[HSE06 hybrid DFT] BeCuGaS3 (space group Cm): mass density = 3.819 g/cm3, mean nearest-neighbor separation = 2.160 Å, lattice parameter a = 12.10 Å, lattice constant b = 3.637 Å, cell parameter along the c axis = 5.220 Å, conventional unit-cell parameter β = 115.5 degrees